{"formula": "NiAg2Cu2Ir2", "sg": "P1", "case": "Cm order with 46% unlike pairs", "xc": "HSE12s", "remark": "doubtful: it includes the strain energy of another functional's geometry", "total energy with respect to the Cm configuration with 82% unlike-atom pairs [meV/atom]": -122.0}